First-principles data

With r2SCAN+U shifted to the HSE06 gap, we obtain for barbosalite (Fe₃(PO₄)₂(OH)₂) a theoretical absorption threshold measured from the band-gap energy of 0.01 eV, a photon energy hν at the 10 per micron onset of direct absorption of 1.83 eV, an α_direct at λ = 589 nm of 0.56 per μm and an ideal PCE at 0.5 μm absorber thickness (direct transitions only) of 13.0 %.